First-principles data

crystal & space group & case & theory & result \\
\hline
silver copper tin telluride AgCuSnTe$_{3}$ & P2$_{1}$/m & -0.8% [100] uniaxial strain & r2SCAN & longest Sn bond length in the first coordination shell 3.087 angstrom; mean transverse normal strain 0.202 % \\
barium tin telluride Ba$_{2}$SnTe$_{3}$ & C2/c & pressure: 1.5 GPa & HSE06 & longest Sn bond length in the first coordination shell 3.256 angstrom; volume strain ε$_{V}$ -4.492 % \\
intermetallic PdSn & Pnma & +1.5% [100] uniaxial strain & r2SCAN & longest Sn bond length in the first coordination shell 2.821 angstrom; mean transverse normal strain -0.656 % \\
silver tin selenide AgSn$_{2}$Se$_{3}$ & Immm & biaxially strained by +2% in the (001) plane & r2SCAN & longest Sn bond length in the first coordination shell 2.936 angstrom; perpendicular strain ε$_{⊥}$ along the (001) normal -2.013 % \\
orthorhombic Ag$_{3}$Sn & - & biaxially strained by +2% in the (100) plane & r2SCAN & longest Sn bond length in the first coordination shell 3.084 angstrom; perpendicular strain ε$_{⊥}$ along the (100) normal -2.152 % \\
Sn3S & Pmm2 & - & r2SCAN & longest Sn bond length in the first coordination shell 3.108 angstrom \\
tin telluride Sn$_{2}$Te$_{3}$ & P1 & biaxially strained by +1% in the (001) plane & HSE06 & longest Sn bond length in the first coordination shell 3.834 angstrom; perpendicular strain ε$_{⊥}$ along the (001) normal -0.315 % \\
tungsten titanium tin selenide WTiSn$_{2}$Se$_{8}$ & C2/m & biaxially strained by +0.5% in the (001) plane & r2SCAN & longest Sn bond length in the first coordination shell 2.757 angstrom; perpendicular strain ε$_{⊥}$ along the (001) normal -0.255 % \\
Mo2NbSnS8 & Amm2 & - & r2SCAN+D3(BJ) & longest Sn bond length in the first coordination shell 2.580 angstrom \\
scrutinyite-type O$_{2}$Sn & - & - & HSE06 & longest Sn bond length in the first coordination shell 2.106 angstrom \\
intermetallic Pd$_{2}$Au$_{8}$InSn & P$\bar{1}$ & biaxially strained by -0.75% in the (001) plane & r2SCAN & longest Sn bond length in the first coordination shell 3.048 angstrom; perpendicular strain ε$_{⊥}$ along the (001) normal 1.155 % \\
ordered Sn$_{0.5}$Ge$_{0.5}$Si$_{2}$N$_{4}$ & Pm & -0.5% [100] uniaxial strain & r2SCAN & longest Sn bond length in the first coordination shell 2.018 angstrom \\
intermetallic K$_{3}$AuSn$_{4}$ & Pmmn & pressure: 1 GPa & HSE06 & longest Sn bond length in the first coordination shell 3.119 angstrom; volume strain ε$_{V}$ -5.661 % \\
Ge$_{5}$Se$_{12}$Sn & C2 & -1% [100] uniaxial strain & r2SCAN & longest Sn bond length in the first coordination shell 2.563 angstrom \\
α-SnSe & Pnma & - & r2SCAN+rVV10 & longest Sn bond length in the first coordination shell 2.775 angstrom \\
Zn4Sn3SiP8 & C2 & -1.2% biaxial strain in the (001) plane & HSE06 & longest Sn bond length in the first coordination shell 2.510 angstrom; perpendicular strain ε$_{⊥}$ along the (001) normal 0.733 % \\